Nd<sub>2</sub>ThSi<sub>4</sub> [Immm], (100)-oriented surface
functional: DFT (r2SCAN)
surface energy: 0.9 J/m²

Ga<sub>2</sub>Ti<sub>5</sub>N<sub>3</sub> [R-3m]
functional: DFT (r2SCAN)
volume: 12 Å³ per atom

delta′-Ti2N [I41/amd]
functional: r2SCAN+DMFT at 600 K with a fixed double counting, paramagnetic
paramagnet's gap by DMFT: 0.0 eV
mass enhancement by DMFT: 1.16
electronic heat capacity coefficient γ by DMFT, per formula unit: 3.4 mJ/(mol K²)
largest instantaneous local moment along one axis by DMFT: 1.54 μB
paramagnet's largest lasting local moment along one axis by DMFT: 0.06 μB

ordered MgSiAs<sub>0.5</sub>P<sub>1.5</sub> [C2], (201)-oriented surface
functional: DFT (r2SCAN)
surface energy: 0.9 J/m²